DFT results

the NbRh (001) surface [P2/m] (thickness t = 11.3 Å) was studied in DFT-r2SCAN, where its DOS near E_F (about ±0.2 eV) equals 0.716 states/eV per atom.
Within DFT-r2SCAN, the (10-10) surface of NiAs-type BaO [P63/mmc] (9.7 Å film) is found to have an EA of 0.55 eV. When BaO (Fm-3m) is measured, the electron affinity is 1 eV.
LaPd5Al2 [I4/mmm] was studied in DFT-PBEsol, where its mean atomic volume equals 16.1 Å³ per atom.
Within DFT-r2SCAN, In3Ga4P7 [R3m] is found to have a lattice parameter a of 3.990 Å and a cell length c of 68.77 Å.
Within DFT-HSE06, a Rh-for-Zn substitution (RhZn) in IGZO (InGaZnO4) [R3m] (sublattice concentration 1/7) is found to have a computed electronic gap between occupied and empty levels of 0.336 eV and a maximum local spin moment of 0.809 Bohr magnetons.
Within PET-MAD-S 1.6 (machine-learned potential), ScZr8 [P6/mmm] is found to have a B_0 of 84 GPa.
A sheet of Ca2In2S5 [P-3m1] (2 layers) was studied in rSCAN, where its EA equals 4.74 eV.
Within DFT-PBEsol, a Ta-for-Ti substitution (TaTi) (next to 1 Pd and 13 Ti) in Ti4Pd [I4/mmm] (sublattice concentration 1/20) is found to have a DOS near E_F (about ±0.4 eV) of 1.255 states/eV per atom.
Within WC, a Sb-for-Ge substitution (SbGe) in Li2MgGeS4 [I-4] (sublattice concentration 1/5) is found to have a net magnetic moment of the simulation cell (spin only) of 1 Bohr magnetons and a maximum local spin moment of 0.118 Bohr magnetons.
A Si-for-I substitution (SiI) in cesium iodate (CsIO3) [R3m] (biaxial ε_∥ = -1.6% on (0001), 25% Si) was studied in TPSS, where its net magnetic moment of the simulation cell (spin only) equals 1 Bohr magnetons and its maximum local spin moment equals 0.132 Bohr magnetons.
BaTa2As2O11 [R-3m] was studied in DFT-r2SCAN, where its lattice parameter a equals 5.456 Å and its cell length c equals 28.95 Å.
Within DFT-r2SCAN, the (111) surface of Cs2NpBr6 [Fm-3m] (6.3 Å film) is found to have a net magnetization of 0.33 μ_B/atom.
Within DFT-r2SCAN, a neutral Fe vacancy (VFe) in ZrFe [Pm-3m] (periodic cell with 32 atoms) is found to have a mean radial displacement of the defect's first coordination shell (positive outward) of -0.042 Å and a greatest distance moved by any host atom of 0.042 Å.
A neutral Ga vacancy (VGa) (site 2 of 4) in Ga4Al2P3Sb3 [P3m1] (periodic cell with 36 atoms) was studied in r²SCAN+D3(BJ) (remark: doubtful: the moment doesn't fit the electron count, so bands are partly filled on this k-mesh), where its computed electronic gap between occupied and empty levels equals 0.000 eV.
Hf6MoAl [I4/mmm] was studied in DFT (LDA), where its DOS near E_F (about ±0.2 eV) equals 0.828 states/eV per atom.
Within WC, the Pt2Ag3 (001) surface [I4/mmm] (thickness t = 10.3 Å) (remark: doubtful: it includes the strain energy of another functional's geometry) is found to have a surface energy of 1.32 J m⁻².
Within DFT-HSE06, the La3Ni3Ge2 (110) surface [Cmcm] (thickness t = 7.8 Å) (remark: doubtful: it includes the strain energy of another functional's geometry) is found to have a surface energy of 1.09 J m⁻².
Within DFT-PBEsol, the (100) surface of LaSeCl [Pnma] (18.8 Å film) is found to have a surface energy of 0.71 J m⁻².
Within r²SCAN+rVV10, a neutral Cu-on-Pd antisite defect (CuPd) in PdCuAl2 [P4/mmm] (periodic cell with 32 atoms) is found to have a DOS near E_F (about ±0.4 eV) of 0.197 states/eV per atom.
the Mg5Pd4Sn (110) surface [P4/mmm] (thickness t = 4.4 Å) was studied in BEEF-vdW (remark: doubtful: it includes the strain energy of another functional's geometry), where its surface energy equals 0.94 J m⁻².
Pt2AlIn2 [Cm] was studied in PET-OMat-S (machine-learned potential), where its mean atomic volume equals 19.5 Å³ per atom.
A Bi-for-Te substitution (BiTe) in stannite-type Cu2CdSiTe4 (sublattice concentration 1/16) was studied in DFT (LDA), where its computed electronic gap between occupied and empty levels equals 0.000 eV.
IrCo2NiGa4 [R-3m] was studied in DFT-PBEsol, where its B_0 equals 199 GPa.
Within DFT-r2SCAN, A15 Cr3Ge is found to have a ΔH_f of 0.08 eV per atom.
Within vdW-DF2, Pd6ZnSi [I4/mmm] is found to have a DOS near E_F (about ±0.2 eV) of 0.456 states/eV per atom.
the VRu3 (0001) surface [P63/mmc] (thickness t = 8.4 Å) was studied in r²SCAN+SOC, where its DOS near E_F (about ±0.2 eV) equals 0.908 states/eV per atom.
Within DFT-PBEsol, a neutral Zn-on-Au antisite defect (ZnAu) (site 1 of 3) in Sr2Au4Zn3Ga [P-4m2] (periodic cell with 30 atoms) is found to have a DOS near E_F (about ±0.4 eV) of 0.438 states/eV per atom.
A Li-for-Mg substitution (LiMg) (site 2 of 3) in Mg3Cd3SSe5 [Cm] (sublattice concentration 1/9) was studied in DFT (LDA) (remark: doubtful: it includes the strain energy of another functional's geometry), where its substitution energy equals 1.53 eV.
Within DFT-PBEsol, a Pb-for-Au substitution (PbAu) in purple plague (AuAl2) (sublattice concentration 1/16) (remark: doubtful) is found to have a substitution energy of 2.26 eV.
Within r²SCAN+SOC, the (11-20) surface of KLaSSe [R3m] (10.8 Å film) (remark: doubtful: it includes the strain energy of another functional's geometry) is found to have a surface energy of 0.69 J m⁻².
A Se-for-Ru substitution (SeRu) in FeSi-type ruthenium monosilicide (sublattice concentration 1/16) was studied in revPBE0 (remark: doubtful), where its net magnetic moment of the simulation cell (spin only) equals 0.250 Bohr magnetons and its maximum local spin moment equals 0.098 Bohr magnetons.
Within DFT-r2SCAN, Cu2ZnSiS3Te [Cm] is found to have a ΔH_f of -0.53 eV per atom.